{"formula": "GaSn2Bi", "sg": "I-42d", "case": "wavelength: 555, thickness: 200", "xc": "r2SCAN", "solar absorptance αs (flat surface) [%]": 52, "luminous transmittance in daylight (200 nm film) [%]": 0.00, "energy width of the hyperbolic regime [eV]": 0.00, "polarised reflectance contrast ΔR at 555 nm [points]": 1}
{"formula": "MnFeSn4", "sg": "I422", "xc": "r2SCAN", "solar absorptance αs (flat surface) [%]": 36, "luminous transmittance in daylight (10 nm film) [%]": 12, "−ε1/ε2 at 633 nm": 0.00, "spectral reflectance at 633 nm [%]": 62}
{"formula": "Fe5Ir4", "sg": "I4/mmm", "xc": "r2SCAN", "solar absorptance αs (flat surface) [%]": 32, "luminous transmittance in daylight (10 nm film) [%]": 11, "−ε1/ε2 at 633 nm": 0.21, "spectral reflectance at 633 nm [%]": 67, "mean interband contribution to Im ε between 800 and 2500 nm": 72.4, "average C_abs/V of a small sphere in water (λ = 700–1350 nm) [μm² per μm³]": 2.8}
{"formula": "YCo2Ge2", "sg": "I4/mmm", "xc": "r²SCAN+rVV10", "solar absorptance αs (flat surface) [%]": 48, "luminous transmittance in daylight (10 nm film) [%]": 36, "−ε1/ε2 at 633 nm": 0.00, "spectral reflectance at 633 nm [%]": 44, "mean interband contribution to Im ε between 800 and 2500 nm": 24.4, "average C_abs/V of a small sphere in water (λ = 700–1350 nm) [μm² per μm³]": 8.5}